Computed values

PET-MAD-S 1.6+D3(BJ) (machine-learned potential) run on 2H-GaSb finished: formation energy = -0.20 eV/atom; vs expt.: GaSb (F-43m): formation enthalpy -41.8 kJ/mol (298 K)
DFT (PBEsol) run on NiTl4 intermetallic (Im-3m), at 2 GPa (remark: doubtful) finished: density of states within about 0.2 eV of the Fermi level = 0.566 states/eV per atom